DFT results

* a-SiO2 (4.1 OH/nm²), MoO2Cl2 adsorbed on a full inhibitor layer of 1,3-dimethylimidazol-2-ylidene (bound by IMe + H* → C5H9N2*; 0.7 per nm²), 1.45 nm² supercell: r²SCAN+rVV10 (remark: not checked against measurements; includes a rearrangement of the surface; one patch of a glass that a learned potential made; the slab has a lower form) molecular adsorption energy (negative if bound) -1.49 eV